Calculated properties

Crystal  Case  Functional  net magnetic moment of the defect with charge +4 [Bohr magnetons]  net magnetic moment of the defect with charge +3 [Bohr magnetons]  net magnetic moment of the defect with charge +2 [Bohr magnetons]  net magnetic moment of the defect with charge -1 [Bohr magnetons]  net magnetic moment of the defect with charge -2 [Bohr magnetons]
monoclinic hafnium oxide  complex of C substituting for O and Ta substituting for Hf  DFT-HSE06  1  0  1  0  1